Calculated properties

Task: estimate the DFT-r2SCAN result for Ni₇Al₃ (C2/m).
Answer: DOS within ~0.4 eV of E_F 0.749 states/eV per atom

Task: estimate the DFT-HSE06 result for Al substituting for Ga in Ba2PtPdGa6 (R-3m) (1 in 18).
Answer: DOS within ~0.4 eV of E_F 0.208 states/eV per atom

Task: estimate the rMGGAC result for the point defect Ag_Pt (site 1 of 3) in Ba₂Pt₄Ga₃Sb (C222) (1 in 12).
Answer: DOS within ~0.4 eV of E_F 0.379 states/eV per atom

Q: What does rev-vdW-DF2 give for the point defect Li_W in WAl₅ (P6₃22) (1 in 8)?
A: The DOS within ~0.4 eV of E_F is 0.243 states/eV per atom.

Q: What does MN12-L give for ordered Hf₀.₅Zr₀.₃₇₅Ti₀.₁₂₅ (Pmn2₁)?
A: The DOS within ~0.4 eV of E_F is 0.918 states/eV per atom.

Q: What does DFT-PBEsol give for SrCaCuGe₂Si (Fmmm)?
A: The DOS within ~0.4 eV of E_F is 0.258 states/eV per atom.

Q: What does DFT-r2SCAN give for a neutral Mo vacancy in SnMoSe4 (Cm) (36-atom cell)?
A: The DOS within ~0.4 eV of E_F is 0.325 states/eV per atom.

Q: What does r²SCAN+D3(BJ) give for famatinite Cu₃SbS₄ (I4̄2m)?
A: The DOS within ~0.4 eV of E_F is 0.216 states/eV per atom.

Task: estimate the DFT-PBEsol result for the point defect Hf_Al (q = 0) in Ti₂Al₂Hf₂C₅ (R3̄m) (33-atom cell).
Answer: DOS within ~0.4 eV of E_F 0.303 states/eV per atom

Q: What does optPBE-vdW give for Sn₂GeSe₄ (C2/m)?
A: The DOS within ~0.4 eV of E_F is 0.396 states/eV per atom.

Task: estimate the rev-vdW-DF2 result for the point defect S_Te (site 1 of 3) in ZrTe₃ (P2₁/m) (1 in 24).
Answer: DOS within ~0.4 eV of E_F 0.280 states/eV per atom

Q: What does DFT-HSE06 give for the point defect Re_Mo in Nb₇Mo (I4/mmm) (1 in 4)?
A: The DOS within ~0.4 eV of E_F is 1.031 states/eV per atom.